Calculated properties

| Compound | Symmetry | System | Functional | Work function [eV] |
|---|---|---|---|---|
| tetragonal HfTi2Ge2 (hafnium titanium germanide) | P4/mbm, tetragonal | (101) surface plane, t_film = 12.2 Å | optPBE-vdW | 3.99 |